First-principles data

compound  symmetry  theory  remark  ΔH_mix relative to In2CrAlO6 (R3) and Ga2CrAlO6 (R3) [meV atom⁻¹]
InGaCrAlO6  #146  HSE06 hybrid DFT  doubtful: it includes the strain energy of another functional's geometry  16.91